Within r2SCAN meta-GGA, Ta2GaC MAX phase (P63/mmc) (remark: without LO-TO splitting) is found to have an ω_max(Γ) of 667 1/cm. tetragonal C4GeSi3Ta2 (No. 119) (-4.5% biaxial strain in (110), no Poisson relaxation) was studied in PET-OMat-S (machine-learned potential) (remark: without LO-TO splitting), where its ω_max(Γ) equals 859 1/cm. hexagonal AlGaN2V4 (No. 187) was studied in DFT (PBEsol) (remark: without LO-TO splitting), where its ω_max(Γ) equals 634 1/cm. triclinic Au2InSScSe3 (No. 1) was studied in DFT (PBEsol) (remark: without LO-TO splitting), where its ω_max(Γ) equals 343 1/cm. Within r2SCAN meta-GGA, tetragonal FeIr2Rh (No. 119) (remark: without LO-TO splitting) is found to have an ω_max(Γ) of 214 1/cm. tetragonal NiSiSr (No. 129) (biaxially strained by -1% in the (001) plane) was studied in CHGNet 0.3.0 (machine-learned potential) (remark: doubtful: it relaxed to a cell whose proportions differ from the given one's by over 8%; without LO-TO splitting), where its ω_max(Γ) equals 275 1/cm. Cu2SnSiO6 (Pmm2) (+2.25% shear strain between [100] and [010]) was studied in HISS (remark: not the ground state; without LO-TO splitting), where its ω_max(Γ) equals 1030 1/cm. C54 titanium digermanide (No. 70) (biaxially strained by -0.5% in the (001) plane) was studied in HSE06 hybrid DFT (remark: without LO-TO splitting), where its ω_max(Γ) equals 324 1/cm. monoclinic MoNb6 (No. 12) was studied in MACE-MPA-0 (machine-learned potential) (remark: without LO-TO splitting), where its ω_max(Γ) equals 215 1/cm. Within DFT (PBEsol), trigonal C4HfNbSi2 (No. 156) (remark: without LO-TO splitting) is found to have an ω_max(Γ) of 803 1/cm. hexagonal WC (P-6m2) (-3% biaxial strain in the (11-20) plane) was studied in PET-MAD-S 1.6 (machine-learned potential) (remark: without LO-TO splitting), where its ω_max(Γ) equals 658 1/cm. monoclinic CaH4Mg3P4 (No. 3) was studied in r2SCAN meta-GGA (remark: doubtful: it relaxed to a cell whose proportions differ from the given one's by over 8%; without LO-TO splitting), where its ω_max(Γ) equals 2340 1/cm.